HSE06+D3(BJ) run on S6SnTaZr in P3m1, at 3 GPa finished: calculated band-gap energy = 0.0 eV